{"formula": "Ir-In-Bi compound IrInBi", "sg": "F-43m, No. 216", "xc": "TPSS", "density of states within about 0.2 eV of the Fermi level [states/eV per atom]": 0.451, "mean Fermi velocity [10⁵ m/s]": 6.884}
{"formula": "strontium zirconium niobium oxide Sr2ZrNbO6", "sg": "I4/m, No. 87", "xc": "r²SCAN", "density of states within about 0.2 eV of the Fermi level [states/eV per atom]": 0.240, "energy relative to the P4/mmm structure [meV/atom]": -16.17}
{"formula": "silver copper oxide AgCuO4", "sg": "Amm2, No. 38", "case": "at 2.5 GPa", "xc": "PBE", "density of states within about 0.2 eV of the Fermi level [states/eV per atom]": 0.705}
{"formula": "PdPtSbNa", "sg": "P3m1", "xc": "revTPSS", "density of states within about 0.2 eV of the Fermi level [states/eV per atom]": 0.534, "mean Fermi velocity [10⁵ m/s]": 5.118}